At the ωB97X-D3(BJ) level, gaseous GeH(OH)2⁺ (singlet, cation of: hydridodihydroxogermanium) shows a zero-point energy of 0.977 eV, a lowest harmonic wavenumber of 237 cm-1 and a highest harmonic wavenumber of 3814 cm-1. According to ωB97X-D3(BJ), gaseous Hf(NEt2)3⁻ (singlet, anion of: tris(diethylamido)hafnium) (remark: more diffuse functions might bind the anion more) has a zero-point energy of 11.278 eV. According to ωB97X-D3(BJ), gaseous RhI2⁺ (triplet, rearranged, cation of: rhodium diiodide) has a zero-point energy of 0.031 eV. According to ωB97X-D3(BJ), gaseous TiCl(NH3)⁻ (triplet, anion of: amminechlorotitanium) has a zero-point energy of 1.002 eV, a lowest harmonic wavenumber of 73 cm-1 and a highest harmonic wavenumber of 3449 cm-1. According to ωB97X-D3(BJ), gaseous BrCN (name: cyanogen bromide) has a zero-point energy of 0.231 eV. At the ωB97X-D3(BJ) level, gaseous Ta(OH)4⁺ (singlet, cation of: tetrahydroxotantalum) shows a zero-point energy of 1.380 eV. At the ωB97X-D3(BJ) level, gaseous Mg(NH2)2⁻ (doublet, anion of: diamidomagnesium) shows a zero-point energy of 1.270 eV, a lowest harmonic wavenumber of 123 cm-1 and a highest harmonic wavenumber of 3634 cm-1. At the ωB97X-D3(BJ) level, gaseous AsH(tBu) (name: (tert-butyl)hydridoarsenic) shows a zero-point energy of 3.514 eV. According to ωB97X-D3(BJ), gaseous Cr(PF3)3⁺ (sextet, cation of: tris(trifluorophosphine)chromium) has a zero-point energy of 0.850 eV. At the ωB97X-D3(BJ) level, gaseous InMeI (name: iodo(methyl)indium) shows a zero-point energy of 0.969 eV, a lowest harmonic wavenumber of 70 cm-1 and a highest harmonic wavenumber of 3194 cm-1. At the ωB97X-D3(BJ) level, gaseous Se(SiMe3)⁻ (singlet, anion of: (trimethylsilyl)selenium) shows a zero-point energy of 3.036 eV. According to ωB97X-D3(BJ), gaseous GaMe(dmae)⁻ (singlet, anion of: (2-dimethylaminoethoxo)(methyl)gallium) has a zero-point energy of 4.850 eV. At the ωB97X-D3(BJ) level, gaseous InMe(NMe2) (name: (dimethylamido)(methyl)indium) shows a zero-point energy of 3.172 eV. At the ωB97X-D3(BJ) level, gaseous In(O)Me (name: methyloxoindium) shows a zero-point energy of 1.043 eV, a lowest harmonic wavenumber of 148 cm-1 and a highest harmonic wavenumber of 3178 cm-1. At the ωB97X-D3(BJ) level, gaseous Fe(CO)3(PH3)⁻ (doublet, anion of: tricarbonyl(phosphine)iron) shows a zero-point energy of 1.413 eV. At the ωB97X-D3(BJ) level, gaseous Ta(NtBu)(NEtMe)2⁺ (singlet, rearranged, cation of: (tert-butylimido)bis(ethylmethylamido)tantalum) shows a zero-point energy of 9.528 eV. At the ωB97X-D3(BJ) level, gaseous Mo(NMe2)4 (name: tetrakis(dimethylamido)molybdenum) shows a zero-point energy of 8.953 eV. According to ωB97X-D3(BJ), gaseous MoSF4⁻ (doublet, anion of: tetrafluorosulfidomolybdenum) has a zero-point energy of 0.280 eV, a lowest harmonic wavenumber of 93 cm-1 and a highest harmonic wavenumber of 637 cm-1. At the ωB97X-D3(BJ) level, gaseous HCl⁺ (doublet, cation of: hydrogen chloride) shows a zero-point energy of 0.168 eV and a harmonic wavenumber of 2706 cm-1. At the ωB97X-D3(BJ) level, gaseous TaCl3(OMe) (name: trichloro(methoxo)tantalum) shows a zero-point energy of 1.243 eV. At the ωB97X-D3(BJ) level, gaseous FeOF⁻ (quintet, anion of: fluorooxoiron) shows a zero-point energy of 0.103 eV. According to ωB97X-D3(BJ), gaseous Si(O)HBr⁺ (doublet, cation of: bromohydridooxosilicon) (remark: the ion is at best metastable) has a zero-point energy of 0.328 eV. According to ωB97X-D3(BJ), gaseous Co(allyl)⁺ (doublet, cation of: (allyl)cobalt) has a zero-point energy of 1.904 eV. According to ωB97X-D3(BJ), gaseous HfCl(NH3)⁺ (singlet, cation of: amminechlorohafnium) has a zero-point energy of 1.059 eV, a lowest harmonic wavenumber of 38 cm-1 and a highest harmonic wavenumber of 3525 cm-1.